trigonal Hg2CdMgS4 (P3m1, trigonal) by MACE-MPA-0 (machine-learned potential) => volume 25.9 Å³ per atom
cubic HfSe2 (Pa-3, cubic) by rev-vdW-DF2 => volume 23.6 Å³ per atom
L12 Ni3Co (Pm-3m, cubic) by PET-OMat-S (machine-learned potential) => energy of formation 0.01 eV per atom
monoclinic C21H12OSe2 (P2/c, monoclinic) by PBEsol+D3 (remark: doubtful) => mean electron mass 3.00 electron masses